Task: estimate the LAK on r²SCAN geometries result for an O atom (bonded to 1 In, 2 Ga and 1 Zn; 3.36 Å from the defect) at an O vacancy holding one H (charge -1; as H on metal; the missing O was bonded to 1 In, 1 Ga and 1 Zn; nearest metals In at 1.8 Å, Zn at 2.1 Å, Ga at 2.3 Å, In at 3.2 Å and In at 3.3 Å) in In-Ga-Zn oxide (amorphous, 2:3:1 metal atomic ratio) (remark: such values missed their lab check; a learned potential made the glass; it may ionize in a larger cell; metals trap two of the electrons, and in HSE06 such forms are almost never as stable as charge +1; includes a lasting rearrangement of the glass; the sign means little, as η is near 1).
Answer: oxygen-17 quadrupolar coupling C_Q 2.92 MHz

Q: What does r²SCAN give for an O atom (bonded to 2 In and 1 Zn; to 2 In, 1 Ga and 1 Zn without the defect; 3.72 Å from the defect) at an O vacancy (charge +2; the missing O was bonded to 2 In, 1 Ga and 1 Zn; nearest metals Ga at 2.0 Å, In at 2.1 Å, Zn at 2.2 Å, In at 2.2 Å and In at 3.4 Å) in amorphous In-Ga-Zn oxide (In:Ga:Zn = 3:2:1) (remark: such values missed their lab check; a learned potential made the glass)?
A: The oxygen-17 quadrupolar coupling C_Q is 3.29 MHz and the EFG asymmetry parameter η is 0.52.